Calculated properties

van der Waals stack of two oppositely oriented HfSe2 monolayers in the AbC AcB arrangement, registry given bottom first, anions in caps by HSE06 on r²SCAN+rVV10 geometries (remark: not checked against measurements) -> calculated band gap Eg 1.22 eV
polar orthorhombic (Pca21) Hf0.5Zr0.5O2 with La on 6.25% of the cation sites and compensating vacancies on 1.56% of the O sites, (111) film at +1% biaxial strain, one quasi-random Hf15Zr15La2O63 cell by r²SCAN+rVV10 (remark: not checked against measurements) -> calculated band gap Eg (counting any defect levels) 3.94 eV
wurtzite AlN co-doped with Li (4.17% of cation sites) and Hf (8.33% of cation sites), fully relaxed, single Al42Hf4Li2N48 SQS by r²SCAN+rVV10 (remark: the same calculation in HSE06 missed its lab check) -> calculated band gap Eg (counting any defect levels) 3.46 eV
Sc-doped layered hexagonal GaN (33.3% of cation sites, layers held flat), epitaxially strained to the (0001) plane of the wurtzite phase at 0% biaxial strain, single Ga32Sc16N48 SQS by HSE06 on r²SCAN+rVV10 geometries (remark: this method missed its lab check) -> calculated band gap Eg (counting any defect levels) 3.25 eV
P21/c-phase ZrO2 with 12.5% of cation sites La, 6.25% of cation sites Ge and 3.12% of O sites vacant to compensate charge, fully relaxed, single Zr26La4Ge2O62 SQS by DFT-HSE06 (remark: not checked against measurements; the monoclinic phase is strongly distorted) -> calculated band gap Eg (counting any defect levels) 5.30 eV
anatase TiO2 supercell of 8 formula units with 1 Ti replaced by Y and 1 Li added interstitially, minimum-energy configuration among those examined, symmetry P1, at zero applied stress by r²SCAN+rVV10 (remark: not checked against measurements; functionals give different space groups) -> calculated band gap Eg 2.16 eV
4-layer stack of BN in Ab Bc Ca Bc stacking, registry given bottom first, anions in caps by HSE06 on r²SCAN+rVV10 geometries (remark: not checked against measurements) -> calculated band gap Eg 5.53 eV
Al- and F-doped o-Hf0.5Zr0.5O2 (Pca2₁), Al on 3.12% of cation sites and F on 1.56% of anion sites, fully relaxed, single Zr16Hf15AlO63F SQS by HSE06 on r²SCAN+rVV10 geometries (remark: not checked against measurements) -> calculated band gap Eg (counting any defect levels) 5.74 eV
Al-doped antipolar orthorhombic Pbca Hf0.5Zr0.5O2 with 6.25% Al on the cation sites and 1.56% charge-compensating O vacancies on the O sites, lattice-matched to the polar phase's (001) plane under +2% biaxial strain, own minimum-energy orientation, cation disorder from a single Hf15Zr15Al2O63 SQS by r²SCAN+rVV10 (remark: not checked against measurements) -> calculated band gap Eg (counting any defect levels) 4.13 eV
La-doped layered hexagonal GaN (16.7% of cation sites, layers held flat), epitaxially strained to the (0001) plane of the wurtzite phase at 0% biaxial strain, single Ga40La8N48 SQS by HSE06 on r²SCAN+rVV10 geometries (remark: this method missed its lab check) -> calculated band gap Eg (counting any defect levels) 2.18 eV
wurtzite ZnO doped with 8.33% Mg on the cation sites, fully relaxed, single Zn44Mg4O48 SQS by DFT-HSE06 (remark: this method missed its lab check) -> calculated band gap Eg (counting any defect levels) 2.72 eV
tetragonal (P42/nmc) ZrO2 with Si on 6.25% of the cation sites, clamped to the polar phase's (111) plane at -3% biaxial strain, in its own lowest orientation, one quasi-random Zr30Si2O64 cell by HSE06 on r²SCAN+rVV10 geometries (remark: not checked against measurements; the tetragonal cell is distorted, and is tetragonal only on average) -> calculated band gap Eg (counting any defect levels) 5.68 eV
bilayer heterojunction with a WS2 top layer and a polar CuBiP2S6 bottom layer, 2×2/1×1 stacking, polar layer strained to match, polarization pointing toward WS2 on its Cu side by HSE06 on r²SCAN+rVV10 geometries (remark: not checked against measurements) -> calculated band gap Eg 2.27 eV
P21/c monoclinic ZrO2 with cation-site Sc (3.12%) and anion-site F (1.56%), fully relaxed, single Zr31ScO63F SQS by DFT (LDA) (remark: not checked against measurements) -> calculated band gap Eg (counting any defect levels) 3.63 eV
wurtzite GaN co-doped with Mg (25% of cation sites) and Ti (25% of cation sites), fully relaxed, single Ga24Mg12Ti12N48 SQS by HSE06 on r²SCAN+rVV10 geometries (remark: this method missed its lab check) -> calculated band gap Eg (counting any defect levels) 2.65 eV
polar orthorhombic (Pca21) HfO2 with Mg on 3.12% of the cation sites and compensating vacancies on 1.56% of the O sites, (111) film at +3% biaxial strain, one quasi-random Hf31MgO63 cell, uniform polarization reversal with oxygen crossing the cation planes, through Pbcm by HSE06 on r²SCAN+rVV10 geometries -> calculated band gap Eg (at the transition state) 5.14 eV